* InP, P interstitial, charge 0, spin 1/2, about Cs symmetry, nucleus: P with 4 In at 2.53 to 2.56 Å, 4.93 Å from the atom with the most spin, mean of 2 alike: PBEsol on HSE06 geometries (remark: the isotropic part lacks core polarization; in a test radical the isotropic part was over 25% off the all-electron value) isotropic ³¹P hyperfine coupling a 70.4 MHz, axial ³¹P hyperfine coupling b (A∥ = a + 2b) 10.1 MHz
* zinc-blende GaP [F-43m], vacancy of Ga next to a vacancy of P, charge -3, spin 1/2, about Cs symmetry, nucleus: P with 4 Ga at 2.35 to 2.41 Å, 2.41 Å from the atom with the most spin: DD-PBE0 on HSE06 geometries (remark: the isotropic part lacks core polarization) isotropic ³¹P hyperfine coupling a 145 MHz, axial ³¹P hyperfine coupling b (A∥ = a + 2b) 14.4 MHz
* β-Si3N4 [P63/m], P dopant on a N site, charge -1, spin 1/2, on the N site with 3 Si at a mean 1.74 Å, about C1 symmetry, nucleus: P with 3 Si at 2.08 to 2.18 Å, part of the defect, 2.18 Å from the atom with the most spin: HSE06 (remark: this charge is never the stable one; the isotropic part lacks core polarization) isotropic ³¹P hyperfine coupling a 17.9 MHz, axial ³¹P hyperfine coupling b (A∥ = a + 2b) 2.21 MHz
* GaN, P dopant on a N site, charge +1, spin 1/2, about C1 symmetry, nucleus: P with 4 Ga at 2.23 to 2.29 Å, part of the defect and with the most spin: r2SCAN on HSE06 geometries (remark: the isotropic part lacks core polarization) isotropic ³¹P hyperfine coupling a 68.3 MHz, axial ³¹P hyperfine coupling b (A∥ = a + 2b) 99.5 MHz